Compound  Symmetry  System  Theory  Remark  Result
solid phase of AlCl₃  -  layered C2/m phase, primitive cell with Z = 2  rev-vdW-DF2  this method missed its lab check on differences between like compounds; melting and decomposition are ignored; this functional's sublimation energies depend on the pseudopotentials  log10 of the vapor pressure in Pa (25 °C) -4.3; log10 of the vapor pressure in Pa (100 °C) 0.2; log10 of the vapor pressure in Pa (150 °C) 2.3; log10 of the vapor pressure in Pa (200 °C) 4.0; sublimation temperature at a vapor pressure of 1 Torr 418 K
gaseous Sn(vinyl)  -  name: vinyltin  ωB97M-V without VV10//ωB97X-D3(BJ)  -  dipole moment 0.53 D
amorphous ZrF₄ (a-ZrF₄)  -  reaction Zr* + 4 F* + Sn(acac)2(g) → Zr vacancy + ZrF3(acac)(g) + SnF(acac)(g) at a top Zr atom (originally bonded to 6 F), 1.39 nm² surface cell  ωB97M-V//r2SCAN+rVV10  r2SCAN+rVV10 missed its lab check on which materials etch; one site of one small amorphous model  overall reaction energy per atom removed 2.53 eV
freestanding Hf₀.₅Zr₀.₅O₂ membrane with (010) faces and 6 cation layers, derived from the polar oIII polymorph (Pca2_1)  -  polar axis c, Hf and Zr in alternate planes, with 1 × (3 O replaced by 2 N) on each face per 27 Å² cell  one-shot HSE06 on r2SCAN+rVV10 orbitals and geometries  this method missed its lab check; the k-mesh can miss a band edge  ionisation energy (from the bulk band edge, face with the higher vacuum level) 8.17 eV; ionisation energy (from the bulk band edge, face with the lower vacuum level) 6.79 eV
Si  -  N–Sb defect pair (Nᵢ–Sb_Si), net magnetization 1 μB (q = +1), 0 μB (q = 0)  r2SCAN  the carrier changes its orbital on the way; such barriers missed their lab check, and real ones can be far lower  Marcus capture barrier (hole capture at charge 0) 0.02 eV
the gas-phase dissociation ZrF(NMe2)2 → Zr(NMe2)2 + F  -  -  B2GP-PLYP-D3(BJ)//ωB97X-D3(BJ)  not checked against measurements; a ground state's spin is unsure  bond dissociation energy at 0 K 6.98 eV
gaseous TiF3Cl  -  name: chlorotrifluorotitanium  ωB97X-D3(BJ)  -  Ti-F distance (center to ligand) 1.739 Å; Ti-Cl distance 2.175 Å; Cl-Ti-F angle 110 degrees; F-Ti-F angle 109 degrees
monoclinic ZrO₂  P2₁/c  vacancy–Al defect pair (V_O–Al_Zr), charge -1, on the O site with 4 Zr at 2.15 to 2.27 Å, atom: O with 1 Al at 1.99 Å and 3 Zr at 2.16 to 2.56 Å, 2.0 Å from the defect  HSE06 ΔSCF on r2SCAN geometries  such values missed their lab check  core-level O 1s binding-energy shift (relative to the same site in the perfect crystal) -0.59 eV; core-level O 1s binding-energy shift (relative to the mean over O's sites in the perfect crystal) -0.34 eV
β-Si₃N₄(0001) with surface group densities of 6.0 nm⁻² for NH₂ and 6.0 nm⁻² for NH  -  etch step (*N)2(*NH)ZrF + HF(g) → (*N)2ZrF2···*NH2 (HF adding across the Zr-N back bond (to *NH); Zr in place of the reacting Si atom; the site also has a dative bond to *NH), 1.50 nm² surface cell  r2SCAN+rVV10  charges from the smooth valence density  Bader charge of the reacting Zr atom at the transition state 2.51 e; Bader charge of the reacting N atom at the transition state -1.80 e; Bader charge of the reacting F atom at the transition state -0.79 e; Bader charge of the reacting H atom at the transition state 0.75 e
Ta((CH3)3CN)(N(CH3)2)3 adsorbed on Al-terminated Al3Ta(110)  -  -  optB88-vdW//rev-vdW-DF2  the same calculation in rev-vdW-DF2 missed its lab check  adsorption energy (negative if bound) -2.70 eV; formation energy (against Ta(s), CH4(g), NH3(g) and H2(g)) 4.67 eV
oxygen vacancy near the SiO₂/GaN(11̄00) interface  -  0.7 Å deep in the a-SiO₂ layer measured from interface 2, bonded to 1 Ga and 1 Si  TASK  one site in one model; a metastable level in HSE06; not converged with the cell's size; the same calculation in HSE06 missed its lab check  transition level above valence band of GaN (+2/+1) 1.31 eV; transition level above valence band of GaN (+1/0) 0.83 eV
Si DB backed by three N atoms near the interface of Si₃N₄ with the polar faces of Al₀.₂₅Ga₀.₇₅N  -  5.1 Å into the amorphous Si3N4 from interface 2, the N face, (000-1), of Al0.25Ga0.75N against Si3N4, total charge 0, reaction: Si-H + HF → Si-F + H2  HSE06  one path at one site in one model; not checked against measurements  forward barrier 1.74 eV; reverse barrier 0.76 eV; reaction energy (final less initial state) 0.98 eV
breaking of the Si-O bond in a cluster model of SiO₂, SiF₃-OSi(OH)F₂, on reaction with OH⁻ in the aqueous phase  -  1 M etchant, 3 more waters treated explicitly, associative channel  ωB97M-V/SMD//B3LYP-D4  this method missed its lab check  Gibbs energy of the fourth transition state relative to the separated reactants (Si-O breaks and 3 H transfers, 25 °C) -41.6 kJ/mol; Gibbs energy of the product complex relative to the separated reactants (25 °C) -92.8 kJ/mol
gaseous InCpMe2  -  name: (cyclopentadienyl)dimethylindium  binary-encounter-Bethe (BEB) theory on Hartree-Fock orbitals with an ωB97M-V threshold  not checked against measurements  total electron-impact ionization cross section at 50 eV 20.3 Å²; total electron-impact ionization cross section at 70 eV 21.4 Å²; total electron-impact ionization cross section at 100 eV 20.8 Å²; total electron-impact ionization cross section at 200 eV 16.5 Å²; total electron-impact ionization cross section at 500 eV 9.77 Å²; total electron-impact ionization cross section at 1000 eV 5.96 Å²
gaseous SiH2(NCO)  -  name: dihydrido(isocyanato)silicon  ωB97M-V//ωB97X-D3(BJ)  not checked against measurements  vertical ionization energy 8.46 eV; adiabatic ionization energy 7.44 eV; vertical electron affinity 1.25 eV; adiabatic electron affinity 1.95 eV; anion vertical detachment energy 2.56 eV
gas-phase reaction ReO3Cl → ReO3 + Cl  -  -  PBE0-D3(BJ)  -  bond dissociation enthalpy at 298 K 407.2 kJ/mol; reaction entropy at 298 K and 1 bar 142 J/(mol K)
substitutional hydrogen on an oxygen site, H_O, in amorphous indium gallium zinc oxide (In:Ga:Zn = 2:3:1)  -  -  HSE06  a learned potential made the glass; not checked against measurements; the RPA puts such levels lower in energy; some of its traps are shallow in r2SCAN, and may ionise in a larger cell  standard deviation over sites of the transition level (+1/-1) 0.28 eV; standard deviation over sites of the transition level (+1/-1, after any downhill hop at each charge) 0.25 eV
B-Nb₂O₅  -  H at an interstitial site, at the chemical-potential limit giving the lowest formation energy, Δμ(H) = -0.71 eV (elemental reference)  r2SCAN with HSE06 band edges  a lower state may be missing; not checked against measurements  formation energy with Fermi level at valence band top (charge +1) -2.52 eV; formation energy with Fermi level in mid gap -0.49 eV
low-density a-InGaZnO₄ model with ρ = 5.53 g·cm⁻³  -  Ga atom (with a share of the trapped electrons; neighbours O at 1.81, 1.91 and 1.96 Å; nearest metal In at 2.60 Å; 1.54 Å from the defect) at an O vacancy (charge 0; the missing O was bonded to 1 In and 2 Ga; nearest metals Ga at 1.5 Å, In at 1.7 Å, Ga at 2.5 Å, Zn at 3.3 Å and In at 3.4 Å)  HSE06 ΔSCF on r2SCAN geometries  not checked against measurements; a learned potential made the glass  core-level Ga 2p binding-energy shift (relative to its element's mean in the defect-free film) -0.94 eV
Cu(111) (clean surface)  -  (cyclopentadienyl)tris(dimethylamido)hafnium adsorbed on a full inhibitor layer of CF3COOH (bound by CF3COOH → C2O2F3* + ½ H2; 6.1 per nm²), 1.48 nm² supercell  optB88-vdW//r2SCAN+rVV10  not checked against measurements; the adsorbed precursor is ionized, so this holds only at about one per cell  molecular adsorption energy (negative if bound) -1.35 eV
the reaction CH3C(CH)CH3* → CH3C(C)CH3* + H* on Ru(10-11)  -  -  harmonic transition-state theory on optB88-vdW//rev-vdW-DF2  the same calculation in rev-vdW-DF2 missed its lab check on barriers  log10 of the forward rate constant in s⁻¹ (200 °C) 12.3; log10 of the forward rate constant in s⁻¹ (300 °C) 12.5; log10 of the forward rate constant in s⁻¹ (400 °C) 12.7; log10 of the backward rate constant in s⁻¹ (300 °C, per site at unit coverages) 6.7
bare amorphous HfO2  -  reaction Hf(tfac)* + Htfac(g) → Hf(tfac)2* + H* (on O) (tfac = trifluoroacetylacetonate) at a top Hf atom (originally bonded to 5 O), 1.19 nm² cell  ωB97M-V//r2SCAN+rVV10  not checked against measurements; a state may be metastable; crowded by its periodic images; one patch of a glass that a learned potential made  reaction energy of the ligand's uptake -2.11 eV
clean (2×2)-reconstructed GaAs(111)B surface  -  reaction H2(g) → H* + H* (dissociative adsorption) at two atoms of one trimer (bare As and bare As), 1.66 nm² surface cell  r2SCAN+rVV10  this method missed its lab check on barriers  activation barrier (from the adsorbed state) 2.09 eV; transition-state energy (relative to the separated reactants) 2.05 eV; reverse barrier 1.88 eV
Ga-Zn-O in the amorphous phase (Ga:Zn at. ratio 1:5)  -  O atom (bonded to 1 Ga and 2 Zn; 3.00 Å from the defect) at interstitial H (charge -1; as a hydroxyl; nearest metals Zn at 2.5 Å, Zn at 2.6 Å, Zn at 2.7 Å, Zn at 3.0 Å and Zn at 3.0 Å)  r2SCAN  such values missed their lab check; a learned potential made the glass; it may ionize in a larger cell; metals trap two of the electrons, and in HSE06 such forms are almost never as stable as charge +1  quadrupole coupling C_Q of ¹⁷O 4.74 MHz; field-gradient asymmetry η 0.44